Computed values

Pd2Al3 (space group P-3m1), interstitial Pd, in an open site, not as a dumbbell, lowest such form found
functional: r2SCAN + dilute-defect thermodynamics
remark: not checked against measurements
effective (Arrhenius) formation energy at 300 °C (stoichiometric crystal): 0.60 eV
effective (Arrhenius) formation energy at 300 °C (0.2 at.% excess Al): 0.95 eV
effective (Arrhenius) formation energy at 300 °C (0.2 at.% excess Pd): 0.00 eV

orthorhombic Al$_6$Re (space group Cmcm), Re self-interstitial, Re-Al dumbbell on Al's site, lowest such form found
functional: r2SCAN + dilute-defect thermodynamics
remark: not checked against measurements
effective (Arrhenius) formation energy at 300 °C (stoichiometric crystal): 2.83 eV
effective (Arrhenius) formation energy at 300 °C (0.2 at.% excess Al): 3.90 eV
effective (Arrhenius) formation energy at 300 °C (0.2 at.% excess Re): 1.17 eV

orthorhombic Cu$_3$Al (space group Pmmn), Al on the Cu site, site of multiplicity 2 and symmetry mm2, with the a axis shorter than b
functional: PBEsol + dilute-defect thermodynamics
remark: not checked against measurements
effective (Arrhenius) formation energy at 300 °C (stoichiometric crystal): 0.41 eV
effective (Arrhenius) formation energy at 300 °C (0.2 at.% excess Al): 0.03 eV
effective (Arrhenius) formation energy at 300 °C (0.2 at.% excess Cu): 0.79 eV

cubic CoSi (space group P2$_1$3), Si on the Co site
functional: r2SCAN + dilute-defect thermodynamics
remark: not checked against measurements
effective (Arrhenius) formation energy at 300 °C (stoichiometric crystal): 3.86 eV
effective (Arrhenius) formation energy at 300 °C (0.2 at.% excess Co): 4.96 eV
effective (Arrhenius) formation energy at 300 °C (0.2 at.% excess Si): 1.65 eV

orthorhombic RhSi (space group Pnma), Rh vacancy
functional: PBEsol + dilute-defect thermodynamics
remark: the same calculation in r2SCAN missed its lab check on diffusion in compounds
effective (Arrhenius) formation energy at 300 °C (stoichiometric crystal): 2.22 eV
effective (Arrhenius) formation energy at 300 °C (0.2 at.% excess Rh): 3.73 eV
effective (Arrhenius) formation energy at 300 °C (0.2 at.% excess Si): 0.72 eV

AuAl (space group P21/m), Al vacancy, site of multiplicity 2 and symmetry m, lowest such form found, cell with β = 92°
functional: PBEsol + dilute-defect thermodynamics
remark: the same calculation in r2SCAN missed its lab check on diffusion in compounds
effective (Arrhenius) formation energy at 300 °C (stoichiometric crystal): 0.91 eV
effective (Arrhenius) formation energy at 300 °C (0.2 at.% excess Al): 1.39 eV
effective (Arrhenius) formation energy at 300 °C (0.2 at.% excess Au): 0.43 eV

cubic AuAl$_2$ (space group Fm$\bar{3}$m), Au on the Al site
functional: RPBE + dilute-defect thermodynamics
remark: not checked against measurements
effective (Arrhenius) formation energy at 300 °C (stoichiometric crystal): 1.16 eV
effective (Arrhenius) formation energy at 300 °C (0.2 at.% excess Al): 2.33 eV
effective (Arrhenius) formation energy at 300 °C (0.2 at.% excess Au): 0.00 eV

orthorhombic ZrSi$_2$ (space group Cmcm), Si on the Zr site
functional: PBEsol + dilute-defect thermodynamics
remark: not checked against measurements
effective (Arrhenius) formation energy at 300 °C (stoichiometric crystal): 1.79 eV
effective (Arrhenius) formation energy at 300 °C (0.2 at.% excess Si): -0.02 eV
effective (Arrhenius) formation energy at 300 °C (0.2 at.% excess Zr): 5.56 eV

hexagonal Zr$_4$Al$_3$ (space group P6/mmm), Al on the Zr site, site of multiplicity 2 and symmetry 6mm
functional: r2SCAN + dilute-defect thermodynamics
remark: not checked against measurements; uses lower magnetic states in which it wasn't relaxed
effective (Arrhenius) formation energy at 300 °C (stoichiometric crystal): 1.67 eV
effective (Arrhenius) formation energy at 300 °C (0.2 at.% excess Al): 0.07 eV
effective (Arrhenius) formation energy at 300 °C (0.2 at.% excess Zr): 3.26 eV

RuSi (space group Pm-3m), Si on Ru's site
functional: PBEsol + dilute-defect thermodynamics
remark: not checked against measurements
effective (Arrhenius) formation energy at 300 °C (stoichiometric crystal): 3.06 eV
effective (Arrhenius) formation energy at 300 °C (0.2 at.% excess Ru): 4.74 eV
effective (Arrhenius) formation energy at 300 °C (0.2 at.% excess Si): 1.38 eV

monoclinic CuAl (space group C2/m), Cu on the Al site, site of multiplicity 4 and symmetry m, lowest such form found, cell with β = 125°
functional: r2SCAN + dilute-defect thermodynamics
remark: not checked against measurements
effective (Arrhenius) formation energy at 300 °C (stoichiometric crystal): 0.77 eV
effective (Arrhenius) formation energy at 300 °C (0.2 at.% excess Al): 1.29 eV
effective (Arrhenius) formation energy at 300 °C (0.2 at.% excess Cu): 0.34 eV

orthorhombic TiSi$_2$ (space group Cmcm), Si self-interstitial, in an open site, not as a dumbbell, lowest such form found
functional: r2SCAN + dilute-defect thermodynamics
remark: not checked against measurements
effective (Arrhenius) formation energy at 300 °C (stoichiometric crystal): 4.26 eV
effective (Arrhenius) formation energy at 300 °C (0.2 at.% excess Si): 3.81 eV
effective (Arrhenius) formation energy at 300 °C (0.2 at.% excess Ti): 5.09 eV

Al5Mo (space group R-3c), Al on Mo's site
functional: PBEsol + dilute-defect thermodynamics
remark: not checked against measurements
effective (Arrhenius) formation energy at 300 °C (stoichiometric crystal): 0.90 eV
effective (Arrhenius) formation energy at 300 °C (0.2 at.% excess Al): 0.00 eV
effective (Arrhenius) formation energy at 300 °C (0.2 at.% excess Mo): 3.11 eV

cubic Zr$_3$Al (space group Pm$\bar{3}$m), Zr_Al–Al_i defect pair, lowest such form found
functional: RPBE + dilute-defect thermodynamics
remark: not checked against measurements
effective (Arrhenius) formation energy at 300 °C (stoichiometric crystal): 3.95 eV
effective (Arrhenius) formation energy at 300 °C (0.2 at.% excess Al): 4.14 eV
effective (Arrhenius) formation energy at 300 °C (0.2 at.% excess Zr): 3.75 eV

orthorhombic NiSi (space group Pnma), Ni self-interstitial, in an open site, not as a dumbbell, lowest such form found
functional: RPBE + dilute-defect thermodynamics
remark: not checked against measurements
effective (Arrhenius) formation energy at 300 °C (stoichiometric crystal): 1.22 eV
effective (Arrhenius) formation energy at 300 °C (0.2 at.% excess Ni): 0.44 eV
effective (Arrhenius) formation energy at 300 °C (0.2 at.% excess Si): 2.33 eV

tetragonal W$_5$Si$_3$ (space group I4/mcm), Si on the W site, site of multiplicity 4 and symmetry -42m
functional: PBEsol + dilute-defect thermodynamics
remark: not checked against measurements
effective (Arrhenius) formation energy at 300 °C (stoichiometric crystal): 1.51 eV
effective (Arrhenius) formation energy at 300 °C (0.2 at.% excess Si): 0.00 eV
effective (Arrhenius) formation energy at 300 °C (0.2 at.% excess W): 2.09 eV

orthorhombic Ni$_2$Si (space group Pnma), Ni on the Si site
functional: RPBE + dilute-defect thermodynamics
remark: not checked against measurements
effective (Arrhenius) formation energy at 300 °C (stoichiometric crystal): 0.81 eV
effective (Arrhenius) formation energy at 300 °C (0.2 at.% excess Ni): 0.00 eV
effective (Arrhenius) formation energy at 300 °C (0.2 at.% excess Si): 3.19 eV

tetragonal Al$_3$Nb (space group I4/mmm), Al vacancy, site of multiplicity 4 and symmetry -4m2, D022 structure
functional: RPBE + dilute-defect thermodynamics
remark: the same calculation in r2SCAN missed its lab check on diffusion in compounds
effective (Arrhenius) formation energy at 300 °C (stoichiometric crystal): 2.16 eV
effective (Arrhenius) formation energy at 300 °C (0.2 at.% excess Al): 2.70 eV
effective (Arrhenius) formation energy at 300 °C (0.2 at.% excess Nb): 1.75 eV

hexagonal TaSi$_2$ (space group P6$_2$22), Si self-interstitial, in an open site, not as a dumbbell, lowest such form found
functional: RPBE + dilute-defect thermodynamics
remark: not checked against measurements
effective (Arrhenius) formation energy at 300 °C (stoichiometric crystal): 4.02 eV
effective (Arrhenius) formation energy at 300 °C (0.2 at.% excess Si): 3.14 eV
effective (Arrhenius) formation energy at 300 °C (0.2 at.% excess Ta): 5.05 eV

cubic Al$_2$Sc (space group Fd$\bar{3}$m), Al self-interstitial, Al-Al dumbbell on Al's site, oriented about ⟨01-1⟩
functional: r2SCAN + dilute-defect thermodynamics
remark: not checked against measurements
effective (Arrhenius) formation energy at 300 °C (stoichiometric crystal): 4.10 eV
effective (Arrhenius) formation energy at 300 °C (0.2 at.% excess Al): 3.57 eV
effective (Arrhenius) formation energy at 300 °C (0.2 at.% excess Sc): 4.63 eV

orthorhombic HfSi$_2$ (space group Cmcm), Hf vacancy
functional: r2SCAN + dilute-defect thermodynamics
remark: this method missed its lab check on diffusion in compounds
effective (Arrhenius) formation energy at 300 °C (stoichiometric crystal): 0.63 eV
effective (Arrhenius) formation energy at 300 °C (0.2 at.% excess Hf): 1.89 eV
effective (Arrhenius) formation energy at 300 °C (0.2 at.% excess Si): 0.00 eV